Compound, Symmetry, Method, Result, experiment
molybdenum sesquioxide (Mo2O3), #206, r2SCAN+U, E_form -1.84 eV per atom, -
B2As, #12, hybrid DFT (HSE06), calculated VBM–CBM gap 2.32 eV, -
α-Ga2O3, R-3c, hybrid DFT (HSE06), calculated lowest direct bandgap 4.87 eV, smallest direct gap = 5.32 eV (corundum)
copper(II) orthovanadate (Cu3V2O8), #166, r2SCAN+U, calculated VBM–CBM gap 1.27 eV, "Cu3V2O8 (phase not stated): band gap = 2.28 eV (hydrothermal sample, PVP-assisted)"
CuMnVSe4, #74, r2SCAN+rVV10, V/N 19.9 Å³/atom, -
MgCoS2, #122, r2SCAN+rVV10, calculated VBM–CBM gap 1.41 eV, -
SrFeAsO, #119, DFT (r2SCAN), density ρ 5.42 g/cm^3; energy above the convex hull of competing phases 115 meV atom⁻¹; cohesive energy Ec 4.48 eV per atom; density of states at the Fermi level 0.26 per eV per atom, -
La2GaP, #63, DFT (r2SCAN), K0 62 GPa, -